Computed values

| Formula | System | Theory | B-O distance (bond to the leaving group) [Å] |
|---|---|---|---|
| first intermediate in the aqueous cleavage of the B-O bond of B(OH)2-OSi(OH)3 (a cluster model of borosilicate glass) by OH⁻ | 6 further explicit waters, etchant at 1 mol/L, associative path; at this point: adduct | B3LYP-D4/C-PCM | 1.436 |